Calculated properties

zinc-blende BP, +4.5% [110]/[001] shear strain | r2SCAN+D4 | energy relative to the unstrained cell 14.77 meV/atom | shear stress 9.128 GPa
ordered Ge<sub>0.375</sub>Sn<sub>0.625</sub> in P-43m | MS2 | density of states within about 0.2 eV of the Fermi level 0.043 states/eV per atom
3C-SiC, -0.5% biaxial strain parallel to (111) | PBEsol on HSE06 bands+SOC | electron mobility at 300 K (mean over directions) 2232 cm²/(V s) | electron mobility at 300 K (in the strained plane, on average) 2212 cm²/(V s) | electron mobility at 300 K (normal to the strained plane) 2273 cm²/(V s) | hole mobility at 300 K (mean over directions) 201.9 cm²/(V s) | hole mobility at 300 K (in the strained plane, on average) 255.1 cm²/(V s) | hole mobility at 300 K (normal to the strained plane) 95.34 cm²/(V s) [experimental value: unstrained SiC (3C, F-43m): electron mobility 1000 cm²/(V s) (300 K, Hall mobility), hole mobility 40 cm²/(V s) (298 K)]
ordered AlP<sub>0.6</sub>Sb<sub>0.4</sub> in R3m | r2SCAN+D3(BJ) (remark: doubtful) | static permittivity 11
AgCuAl<sub>2</sub>Te<sub>4</sub> in I-42m | PBEsol | volume 28 Å³ per atom
Cd<sub>2</sub>ScGe in P4/mmm | PBEsol | resistivity times mean free path, ρλ (in the basal plane) 12.07 10⁻¹⁶ Ω m² | resistivity times mean free path, ρλ (along c) 14.87 10⁻¹⁶ Ω m² | Poisson's ratio (Hill average) 0.291 | longitudinal speed of sound in a polycrystal 4.221 km/s | transverse speed of sound in a polycrystal 2.291 km/s | elastic Debye temperature 283.6 K
KLiTl<sub>2</sub>O<sub>2</sub> in Cm | MACE-MPA-0 (machine-learned potential) | energy of formation -1.1 eV per atom
Cu<sub>2</sub>CdSiS<sub>2</sub>Se<sub>2</sub> in Fmm2, under 1 GPa pressure | PBEsol | lowest optical phonon at the zone centre (negative if imaginary) 46.02 cm⁻¹
NiCo<sub>2</sub>Sn<sub>2</sub> in P3m1 | OFR2 | energy of formation 0.0 eV per atom
Na<sub>3</sub>AuSe<sub>2</sub> in R-3c | WC | bulk modulus 26 GPa
Co<sub>3</sub>NiAl<sub>8</sub> in Pm-3m | PET-OMat-S (machine-learned potential) | volume 15 Å³ per atom
WSe<sub>3</sub> in Imma | PET-MAD-S 1.6 (machine-learned potential) | volume 23 Å³ per atom
Rb<sub>2</sub>AsOF<sub>5</sub> in I4mm | LDA | mean electron mass 0.76 electron masses
TaMoSi in Ima2 | PBEsol+DMFT | largest lasting moment of a d shell in the paramagnet 0.142 μB | largest instantaneous moment of a d shell 1.749 μB | mass enhancement of the quasiparticles 1.068
FeNbF6 in Fm-3m, +1% biaxial strain in the (001) plane | LDA | net moment 0.4 μB per atom
Nb<sub>2</sub>TiAu<sub>2</sub> in I4/mmm | MACE-MPA-0 (machine-learned potential) | bulk modulus 185 GPa
Bi3InS6 in R3m, +3% biaxial strain in the (0001) plane | r2SCAN+D4 | theoretical band gap 0.9 eV
Ba<sub>2</sub>Au<sub>2</sub>CoO<sub>2</sub>Se<sub>2</sub> in I4/mmm, fixed Ba<sub>2</sub>Ag<sub>2</sub>CoO<sub>2</sub>Se<sub>2</sub> cell | PBEsol | net moment 0.3 μB per atom
NaCdPTe<sub>4</sub> in I-4 | LDA | energy of formation -0.1 eV per atom
TiAl3-type Pd<sub>3</sub>In in I4/mmm, +2% biaxial strain parallel to (110) | SOGGA | density of states within about 0.2 eV of the Fermi level 0.503 states/eV per atom | mean Fermi velocity 5.396 10⁵ m/s | energy relative to the unstrained cell 9.007 meV/atom | mean in-plane stress, positive in tension 4.634 GPa
epsilon1-Cu<sub>3</sub>Ge in Pmmn, +1.5% biaxial strain parallel to (001) | r²SCAN (remark: doubtful) | energy relative to the unstrained cell 2.915 meV/atom
Cs<sub>3</sub>Rb<sub>3</sub>Cl<sub>2</sub>Br<sub>4</sub> in C2 | PBEsol | energy of formation -1.9 eV per atom
Mo<sub>4</sub>SiCN<sub>2</sub> in Pmm2 | PET-OMat-S (machine-learned potential) | bulk modulus 295 GPa
ordered Sc<sub>0.75</sub>In<sub>0.25</sub>N in I4/mmm, under 3 GPa pressure | r²SCAN | lowest optical phonon at the zone centre (negative if imaginary) 177.9 cm⁻¹ | mean lattice thermal conductivity at 300 K 20.80 W/(m K) | lattice thermal conductivity across the c axis at 300 K 21.86 W/(m K) | lattice thermal conductivity along the c axis at 300 K 18.66 W/(m K) | mean lattice thermal conductivity at 300 K with a single isotope of each element 20.82 W/(m K)
cubic BaFeO<sub>3</sub> | HSE06 (remark: without LO-TO splitting) | top optical phonon 449 cm⁻¹
Ba<sub>2</sub>AuSb in Fm-3m, +3% biaxial strain parallel to (001) | LDA | theoretical band gap 0.4 eV
ordered Mg<sub>0.4</sub>Zn<sub>0.6</sub>Se in R3m | PBEsol | lowest optical phonon at the zone centre (negative if imaginary) 33.45 cm⁻¹ | mean electronic relative permittivity 6.272 | mean lattice thermal conductivity at 300 K 10.46 W/(m K) | lattice thermal conductivity across the c axis at 300 K 11.71 W/(m K) | mean lattice thermal conductivity at 300 K with a single isotope of each element 10.99 W/(m K) | long-wavelength refractive index (mean over directions) 2.505
In<sub>3</sub>AlP<sub>3</sub>Bi in Cm | HSE06 (remark: doubtful: it includes the strain energy of another functional's geometry) | energy of formation -0.2 eV per atom
BaRuPb2O6 in R-3 | PBEsol (remark: without LO-TO splitting) | top optical phonon 650 cm⁻¹
Li4OBr2 in I4/mmm, +0.75% uniaxial strain along [110] | HSE06 | mean transverse strain -0.238 %
TiNbIn<sub>2</sub> in P4/mmm | AM05 | energy of formation -0.1 eV per atom
ScZrSi<sub>2</sub>As<sub>2</sub> in P4mm | r²SCAN | lattice constant a 3.609 Å | lattice constant c 8.416 Å | density 5.185 g/cm³ | mean distance to the nearest neighbour 2.670 Å | mean distance from Si to its 8 nearest neighbours 2.720 Å